Simulation summary

formula & symmetry & case & functional & remark & result \\
\hline
α-cristobalite SiO2(101) with 4.9 single silanols per nm² & - & surface O atom (bonded to H and Si, and to Hf of the adsorbate; level with the adsorbate-free surface's top heavy atom) beside the adsorbed product of the step Hf-O-H* + Hf(NMe2)4 → Hf-O-Hf(NMe2)3* + HNMe2 (earlier: HfCl4 binds at O-H and loses Cl as HCl, then H2O replaces the grafted group's Cl with OH, releasing HCl (three times)), coverage 0.61 per nm² & r²SCAN on r²SCAN+rVV10 geometries & the product may have lower forms & net Bader charge of the oxygen atom in the ground state -1.47 e; final-state partial charge on O from Bader analysis, including the charge of the core hole -1.03 e \\
monoclinic HfO₂ & - & As incorporated on the Hf sublattice, charge +1, atom: O with 1 As at 1.81 Å and 2 Hf at 2.13 to 2.20 Å, 1.8 Å from the defect & r2SCAN meta-GGA & - & net Bader charge on O in the ground state -1.24 e; change in O Bader charge relative to the perfect crystal 0.05 e \\
HfZrO₄ & Pc & defect pair of an O vacancy and Y incorporated on the Zr sublattice, polar orthorhombic phase, Hf and Zr in alternate (001) planes, charge +1, on the O site with 2 Zr at 2.04 to 2.16 Å and 1 Hf at 2.13 Å & r2SCAN meta-GGA & - & Bader effective charge of an individual O atom at a distance of 3.7 Å from the defect center -1.35 e; Bader effective charge of an individual O atom at a distance of 4.6 Å from the defect center -1.34 e; Bader effective charge of an individual O atom at a distance of 4.8 Å from the defect center -1.33 e; 2-atom average of the O net atomic charge (Bader) at 4.9 Å from the defect center -1.33 e; Bader effective charge of an individual Hf atom at a distance of 5.4 Å from the defect center 2.66 e \\
bare monoclinic ZrO2(-111) & - & O atom (bonded to H and C, and to Zr of the surface; donating an H bond to O) of intact adsorbed EtOH, coverage 0.75 per nm² & r²SCAN on r²SCAN+rVV10 geometries & - & net Bader charge of the oxygen atom in the ground state -1.28 e; final-state partial charge on O from Bader analysis, including the charge of the core hole -0.77 e; screening electrons gained by the adsorbate with the core hole (Bader count, which overstates charge transfer) 0.21 \\
a-Al₂O₃ (7.2 OH/nm²) & - & surface O atom (bonded to H and 2 Al; donating an H bond to O; 3.1 Å below the adsorbate-free surface's top heavy atom) beside intact adsorbed NH, coverage 0.90 per nm² & r²SCAN on r²SCAN+rVV10 geometries & one small patch, and a learned potential made the glass; the surface is metastable, as it has a lower form; at best metastable, as a reacted form is lower; a bond of the surface opens & net Bader charge of the oxygen atom in the ground state -1.56 e; final-state partial charge on O from Bader analysis, including the charge of the core hole -0.91 e \\
buckled-dimer Si₀.₅Ge₀.₅(100)p(2×2) surface without adsorbates & - & O atom (in ClMoO2; bonded to Mo) of reacted MoO2Cl2 (split into ClMoO2 (on Ge and Si) and Cl (on Si)), coverage 0.82 per nm² & r²SCAN on r²SCAN+rVV10 geometries & one random arrangement of the alloy; other products may be lower & net Bader charge of the oxygen atom in the ground state -0.77 e \\
clean Ru(0001) & - & O atom (bonded to C and Si, and to Ru of the surface) of intact adsorbed SiMe3(OMe), coverage 0.99 per nm² & r²SCAN on r²SCAN+rVV10 geometries & - & net Bader charge of the oxygen atom in the ground state -1.35 e; final-state partial charge on O from Bader analysis, including the charge of the core hole -0.82 e; screening electrons gained by the adsorbate with the core hole (Bader count, which overstates charge transfer) 0.37 \\
InGaZnO₄ & P2/m & defect pair of an In vacancy and Si incorporated on the Ga sublattice, Ga and Zn ordered in rows, charge -2, on the In site with 6 O at 2.15 to 2.21 Å, atom: O with 1 Si at 1.65 Å and 2 Zn at 2.04 to 2.05 Å, 1.7 Å from the defect & r2SCAN meta-GGA & - & net Bader charge on O in the ground state -1.50 e; change in O Bader charge relative to the perfect crystal -0.20 e \\